Formula; Symmetry; System; Functional; Remark; Result
one Cu atom on free-standing pristine graphene, at 6% biaxial tension; -; -; HSE06+rVV10 on r²SCAN+rVV10 geometries; not checked against measurements; cross-layer diffusion barrier starting at the landing site 4.69 eV
nitrided SiO2 on the polar faces of 4H-SiC; -; "C atom (bonded to 1 C at 1.67 Å and 3 Si at 1.89 to 1.92 Å; 0.0 Å from the defect's centre; at the interface at the Si face (0001) of 4H-SiC) at a C dangling bond (backed by three Si, a C adatom over a second-layer C) (charge +1; at the interface at the Si face (0001) of 4H-SiC) in a stack"; HSE06 ΔSCF; "atoms' shifts narrowly missed their lab check; one small model of the interface"; C 1s core-level shift relative to the same atom in the defect-free structure 1.70 eV
Ni; Fm-3m; solute Ag on the (111) surface, unreconstructed, with the B step (close-packed, with a triangular microfacet), on the vicinal (332) surface with terraces 11.3 Å wide, one Ag per 7.3 Å of step, relative to Ag in place of a top-layer Ni atom in the terrace's middle; DFT-PBEsol; not checked against measurements; "site energy for substitution of a step-edge Ni atom -0.38 eV; E_site (solute replacing top-layer Ni at the step foot) 0.70 eV; site energy as a step-attached adatom (extra Ni atom referenced to the bulk) -0.28 eV; site energy as a terrace adatom (extra Ni atom referenced to the bulk) 0.28 eV"
gas-phase release of a singly charged fluorine cation from NbFCl₄⁺ to form NbCl₄; -; -; ωB97M-V//ωB97X-D3(BJ); not checked against measurements; ΔE_diss(0 K) 11.43 eV
amorphous SiO₂ surface with an OH density of 4.1 nm⁻²; -; "reaction [C11H19O2]* + Hf(NMe2)4 → NMe2* + [C11H19O2]Hf(NMe2)3 (Hf(NMe2)4 = tetrakis(dimethylamido)hafnium) at a full inhibitor layer of 2,2,6,6-tetramethyl-3,5-heptanedione (enol) (bound by Hthd + OH* → C11H19O2* + H2O; 1.4 per nm²), supercell area 1.45 nm², p_gas = 10 Pa"; transition-state theory on HSE06-D3(BJ)//r²SCAN+rVV10; "not checked against measurements; a higher saddle may lie on the way; one patch of a glass that a learned potential made; the reference layer relaxed to a lower form; the slab has a lower form; with estimated vibrations"; log10 of the rate constant from the adsorbed state in s⁻¹ at 250 °C -23.9
a shorted capacitor of tetragonal (P4mm) BaTiO3 (001) between RuO2-ended SrRuO3(001) electrodes; -; 17 cation planes thick, ending in BaO, cubic perovskite SrRuO3 strained to fit the film, abrupt single-domain model, with Pb in place of all the outermost cations at its top interface, at the top electrode; spin-polarized r²SCAN+rVV10 on geometries relaxed without spin; "the same calculation in r2SCAN+rVV10 missed its lab check; sensitive to spin; a band edge is near the Fermi level in r2SCAN+rVV10, so carriers may spill into the film; includes any change in the interface's bonding"; Φn(P away from electrode) − Φn(P toward electrode) 0.57 eV
CH₂OH(ads) → HCHO(ads) + H(ads) on Si-terminated tetragonal MoSi₂(112); -; -; optB88-vdW//rev-vdW-DF2; the same calculation in rev-vdW-DF2 missed its lab check; activation barrier relative to the adsorbed reactant 1.02 eV
bare Ru(0001); -; "reaction Ru(EtCp)(dmpd) → C14H19Ru* + H* (by C-H scission; Ru(EtCp)(dmpd) = (2,4-dimethylpentadienyl)(ethylcyclopentadienyl)ruthenium) at a full inhibitor layer of butylphosphonic acid (bound by BuPO3H2 → PC4H10O3* + ½ H2; 5.7 per nm²), less one molecule per cell,, 1.57 nm² cell"; r²SCAN+rVV10; "not checked against measurements; a higher saddle may lie on the way; an unconfirmed saddle; the reference layer relaxed to a lower form"; "transition-state energy relative to the separated reactants 2.65 eV; energy barrier with respect to the adsorbed state 3.23 eV; inhibitor-induced shift in transition-state energy (inhibited minus uninhibited surface, each at its best site) 4.30 eV"
non-crystalline HfO₂ layer over a non-crystalline InGa₃Zn₂O₈ underlayer; -; "In atom (bonded to 3 O at 2.11 to 2.24 Å and 1 Zn at 2.76 Å; 1.6 Å from the defect's centre; 1.4 Å into the amorphous InGa3Zn2O8 from the interface) at an O vacancy (charge 0; 2.5 Å into the amorphous InGa3Zn2O8 from the interface) in a stack"; DFT-HSE06; one small model of the interface; q_IAO(In) in the ground state 0.63 e
amorphous In-Ga-Zn oxide (In:Ga:Zn = 5:1:6); -; "Zn atom (bonded to 4 O; 2.63 Å from the defect) at interstitial H (charge +1; as a hydroxyl; nearest metals Zn at 2.5 Å, Zn at 2.6 Å, In at 2.7 Å, In at 3.0 Å and Zn at 3.3 Å)"; DFT-r2SCAN; "such values missed their lab check; a learned potential made the glass"; "⁶⁷Zn quadrupolar coupling constant C_Q -19.7 MHz; quadrupole asymmetry parameter η 0.80"
breakdown of OCHNCHC(O)O already adsorbed on copper (111) into CHNCHO* and CO₂*; -; -; optB88-vdW//rev-vdW-DF2; the same calculation in rev-vdW-DF2 missed its lab check; activation barrier relative to the adsorbed reactant 0.94 eV
a 3-atom W cluster on monolayer MoS2; -; unreacted with the surface; rev-vdW-DF2; "the same calculation in r2SCAN+rVV10 missed its lab check; rests on an intact structure that is metastable against reacting with the surface"; energy of the heaped or upright form less the flat-lying form -0.37 eV